{"compound": "Sb substituting for one Al atom at a depth of 1.1 Å in Al-terminated Al3Ta(110)", "system": "Sb relaxes off the site", "method": "rev-vdW-DF2", "remark": "this method missed its lab check on pure metals", "substitution energy (Sb taken from gaseous SbH3 minus 3/2 H2, Al returned to solid Al) [eV]": -0.61, "segregation energy (from the like site 4.0 Å deep, negative if this site is favored) [eV]": -1.04}
{"compound": "single Cl dopant replacing a host atom 3.7 Å under the Cu(110) surface", "method": "rev-vdW-DF2", "remark": "this method missed its lab check on pure metals", "substitution energy (Cl taken from gaseous HCl minus ½ H2, Cu returned to solid Cu) [eV]": 2.15}
{"compound": "single W-for-Nb substitution 4.1 Å under the terminating Si plane of NbSi2(10-12)", "method": "r²SCAN+rVV10 on rescaled rev-vdW-DF2 geometries", "remark": "the same calculation in rev-vdW-DF2 missed its lab check on pure metals", "substitution energy (W taken from solid W, Nb returned to solid Nb) [eV]": 0.79}
{"compound": "Cl_Si in TiSi2(111) (C54 phase, Si termination, depth 3.1 Å)", "system": "axes a < b < c", "method": "BEEF-vdW on rescaled rev-vdW-DF2 geometries", "remark": "the same calculation in rev-vdW-DF2 missed its lab check on pure metals; the clean surface is partly reconstructed", "substitution energy (Cl taken from gaseous HCl minus ½ H2, Si returned to solid Si) [eV]": 2.34, "segregation energy (from the like site 4.4 Å deep, negative if this site is favored) [eV]": -0.05}